Simulation summary

EuSe2 in I4/mcm | PBE0 | enthalpy of formation -1.50 eV atom⁻¹
monoclinic MgWO4 | r²SCANh | enthalpy of formation -2.64 eV atom⁻¹ [experiment: formation enthalpy -1533.9 kJ/mol (monoclinic, 298 K)]